Computed values

r2SCAN meta-GGA predicts that the (10-11) surface of Zr5Si2C2N6 [R-3m] has a surface energy γ of 2.27 J/m2.